PET-OMat-S+D3(BJ) (machine-learned potential) predicts that a 2D form of tetragonal CdTeMoO6 [P-421m, No. 113] (1-layer) has an energy of cleavage of 0.54 J m⁻². DFT (LDA) gives an atomically thin sheet of C [Fmmm] (5 layers) (remark: doubtful) an energy of cleavage of 0.18 J m⁻².